We ran DFT-r2SCAN on Hf18Si11N22 (P-62m) and found that its magnetization M is 0.00 μB/atom.
We ran DFT-r2SCAN on an Ir7Sc4As6(3 2 1) slab (Im-3m) and found that its γ_surf is 1.29 J/m2.